Crystal  Symmetry  System  Theory  Remark  Substitutional energy [eV]
kesterite-type Cu2ZnSnS4  -  Hf on the Zn site (Hf_{Zn}), 1 out of 5  r2SCAN+SOC  -  0.04
Ga2Te5  I4/m, No. 87  Mn on the Te site (Mn_{Te}) (4-fold site), 1 out of 20  HSE06  -  -0.86
stannite Cu2MnSnSe4  -  Pb on the Sn site (Pb_{Sn}), 1 out of 4  PET-OMat-S (machine-learned potential)  -  0.37
SrMg11Pt  C2/m, No. 12  Ca on the Sr site (Ca_{Sr}), 1 out of 4  vdW-DF-C09  doubtful: it includes the strain energy of another functional's geometry  0.26
Sc3GaAlN5  R3m  P substituting for N (site 4 of 5), 1 in 20  r²SCAN  -  3.77
stannite Cu2CdSnS4  -  As on the Sn site (As_{Sn}), 1 out of 4  PET-MAD-S 1.6 (machine-learned potential)  -  1.59
V7Al  R-3m, No. 166  Si on the Al site (Si_{Al}), 1 out of 4  r2SCAN+D3(BJ)  doubtful: it includes the strain energy of another functional's geometry  -0.88
W6PtNi  P4/mmm, No. 123  Li on the Ni site (Li_{Ni}), 1 out of 4  r²SCAN  -  1.39
anti-ThCr2Si2-type La$_{2}$BiO$_{2}$  -  aluminum substituting for bismuth, 1 of 5 replaced  r²SCAN  -  2.29
W3Ru  Pm-3n  Zr substituting for W, 1 in 24  PET-OMAD-S (machine-learned potential)  -  -0.19
CdGe2O5  P-1, No. 2  Bi on the Cd site (Bi_{Cd}), 1 out of 4  GGA-PBEsol  -  1.20
Cs2Li2HfSe4  C222, No. 21  Sr on the Cs site (Sr_{Cs}), 1 out of 8  GGA-PBEsol  -  0.91
cristobalite-type GeO2  P41212, No. 92  P on the Ge site (P_{Ge}), 1 out of 8  SCAN+rVV10  doubtful: it includes the strain energy of another functional's geometry  -0.21
ordered Ta1.75Nb0.25C  P3m1, No. 156  Ge on the C site (Ge_{C}) (site 4 of 4), 1 out of 16  MACE-MPA-0 (machine-learned potential)  -  4.60
monoclinic ZnMoO4  -  Sb on the Mo site (Sb_{Mo}), 1 out of 4  GGA-PBEsol  -  4.29
ordered TaW0.8Mo0.2  P4/mmm, No. 123  Zr on the Ta site (Zr_{Ta}) (site 3 of 3), 1 out of 20  GGA-PBEsol  -  0.71